{"compound": "tetragonal CoSn2 (cobalt distannide)", "space_group": "I4/mcm", "system": "(101)-oriented surface, d_slab = 4.1 Å", "method": "LDA", "remark": "doubtful: it includes the strain energy of another functional's geometry", "surface energy [J/m^2]": 1.1}
{"compound": "Ba3Al2Si2", "space_group": "Immm", "system": "(010) surface, 10.2 Å film", "method": "vdW-DF-cx", "remark": "doubtful: it includes the strain energy of another functional's geometry", "surface energy [J/m^2]": 1.0}
{"compound": "orthorhombic CoMnSi", "space_group": "Pnma", "system": "(100)-oriented surface, d_slab = 5.6 Å", "method": "MACE-MPA-0 (machine-learned potential)", "surface energy [J/m^2]": 2.2}
{"compound": "rutile VO2", "space_group": "P42/mnm", "system": "(001) surface, 7.0 Å film", "method": "PBEsol", "surface energy [J/m^2]": 1.4}
{"compound": "trigonal InCuSSe", "space_group": "P3m1", "system": "(11-20)-oriented surface, d_slab = 4.0 Å", "method": "PET-MAD-S 1.6 (machine-learned potential)", "surface energy [J/m^2]": 0.3}
{"compound": "Cd2AsBr", "space_group": "P3m1", "system": "(11-20) surface, 8.9 Å film", "method": "PBEsol+D3(BJ)", "remark": "doubtful: it includes the strain energy of another functional's geometry", "surface energy [J/m^2]": 0.3}
{"compound": "alpha-hafnium", "system": "(10-10)-oriented surface, d_slab = 8.2 Å", "method": "PBE", "remark": "doubtful: it includes the strain energy of another functional's geometry", "surface energy [J/m^2]": 1.9}
{"compound": "γ-CuTi", "space_group": "P4/nmm", "system": "(100)-oriented surface, d_slab = 4.7 Å", "method": "r²SCAN", "remark": "doubtful: it includes the strain energy of another functional's geometry", "surface energy [J/m^2]": 2.3}
{"compound": "TaNb", "space_group": "Pm-3m", "system": "(110) surface, 11.6 Å film", "method": "SevenNet-l3i5 (machine-learned potential)", "surface energy [J/m^2]": 1.9}
{"compound": "tetragonal Al2AgNiRu", "space_group": "I4mm", "system": "(110)-oriented surface, d_slab = 8.4 Å", "method": "PBE", "remark": "doubtful: it includes the strain energy of another functional's geometry", "surface energy [J/m^2]": 1.6}
{"compound": "orthorhombic nickel germanide", "space_group": "Pnma", "system": "(001)-oriented surface, d_slab = 5.7 Å", "method": "r²SCAN", "surface energy [J/m^2]": 1.5}
{"compound": "monoclinic Ge4S3Se5", "space_group": "C2", "system": "(100)-oriented surface, d_slab = 5.1 Å", "method": "LDA", "remark": "doubtful: it includes the strain energy of another functional's geometry", "surface energy [J/m^2]": 0.4}
{"compound": "orthorhombic ZrTiO4 (zirconium titanate)", "space_group": "Pmn21", "system": "(100)-oriented surface, d_slab = 3.9 Å", "method": "PBE", "remark": "doubtful: it includes the strain energy of another functional's geometry", "surface energy [J/m^2]": 0.4}
{"compound": "orthorhombic Ti2HfN3", "space_group": "Immm", "system": "(010)-oriented surface, d_slab = 4.4 Å", "method": "PBE", "surface energy [J/m^2]": 1.4}
{"compound": "tetrataenite (FeNi)", "system": "(101)-oriented surface, d_slab = 16.5 Å", "method": "SevenNet-0 (machine-learned potential)", "surface energy [J/m^2]": 1.8}
{"compound": "monoclinic MoWSi4", "space_group": "C2/m", "system": "(100)-oriented surface, d_slab = 3.9 Å", "method": "LDA", "surface energy [J/m^2]": 2.7}
{"compound": "hexagonal AuMg3", "space_group": "P63/mmc", "system": "(0001)-oriented surface, d_slab = 17.0 Å", "method": "PBE", "surface energy [J/m^2]": 0.9}
{"compound": "RhCo", "space_group": "Pmmn", "system": "(100) surface, 5.2 Å film", "method": "r²SCAN", "remark": "doubtful: it includes the strain energy of another functional's geometry", "surface energy [J/m^2]": 2.4}
{"compound": "Al2O3", "space_group": "Pnnm", "system": "(010) surface, 19.4 Å film", "method": "r²SCAN", "remark": "doubtful: it includes the strain energy of another functional's geometry", "surface energy [J/m^2]": 1.8, "measured": "Al2O3 (phase not stated): mean surface energy 0.905 J/m² (face)"}
{"compound": "L12 Cu3Au", "system": "(111)-oriented surface, d_slab = 12.9 Å", "method": "r²SCAN", "surface energy [J/m^2]": 1.3}
{"compound": "orthorhombic Co2C (dicobalt carbide)", "space_group": "Pnnm", "system": "(100)-oriented surface, d_slab = 6.5 Å", "method": "PET-OMat-S (machine-learned potential)", "surface energy [J/m^2]": 2.3}
{"compound": "orthorhombic Pd2GeSi", "space_group": "Pmn21", "system": "(100)-oriented surface, d_slab = 7.0 Å", "method": "PBE", "remark": "doubtful: it includes the strain energy of another functional's geometry", "surface energy [J/m^2]": 1.3}
{"compound": "cubic Na3Bi (sodium bismuthide)", "space_group": "Fm-3m", "system": "(110)-oriented surface, d_slab = 8.1 Å", "method": "SevenNet-l3i5+D3(BJ) (machine-learned potential)", "surface energy [J/m^2]": 0.5}
{"compound": "monoclinic CuAl", "space_group": "C2/m", "system": "(001)-oriented surface, d_slab = 21.6 Å", "method": "PBE", "surface energy [J/m^2]": 1.0}
{"compound": "MoMn", "space_group": "Cmmm", "system": "(010) surface, 12.7 Å film", "method": "WC", "remark": "doubtful: it includes the strain energy of another functional's geometry", "surface energy [J/m^2]": 3.0}
{"compound": "trigonal Al2PAs", "space_group": "P3m1", "system": "(11-20)-oriented surface, d_slab = 11.9 Å", "method": "PBE+D2", "remark": "doubtful: it includes the strain energy of another functional's geometry", "surface energy [J/m^2]": 0.9}
{"compound": "hcp zirconium", "system": "(11-20)-oriented surface, d_slab = 11.1 Å", "method": "LDA", "surface energy [J/m^2]": 1.9, "measured": "Zr (α (hcp), P63/mmc): mean surface energy 1.9 J/m²"}
{"compound": "cotunnite lead fluoride", "system": "(001)-oriented surface, d_slab = 11.5 Å", "method": "PBE", "surface energy [J/m^2]": 0.2}
{"compound": "hexagonal Al3Rh", "space_group": "P-6m2", "system": "(11-20)-oriented surface, d_slab = 7.3 Å", "method": "PBEsol", "surface energy [J/m^2]": 1.6}
{"compound": "orthorhombic NbTiGe4", "space_group": "F222", "system": "(110)-oriented surface, d_slab = 6.5 Å", "method": "PBE", "remark": "doubtful: it includes the strain energy of another functional's geometry", "surface energy [J/m^2]": 1.4}
{"compound": "tetragonal Sn2Au", "space_group": "I4/mmm", "system": "(001)-oriented surface, d_slab = 19.4 Å", "method": "PBEsol", "surface energy [J/m^2]": 0.4}
{"compound": "orthorhombic AlSc2As3", "space_group": "Immm", "system": "(001)-oriented surface, d_slab = 11.5 Å", "method": "PBE", "surface energy [J/m^2]": 1.0}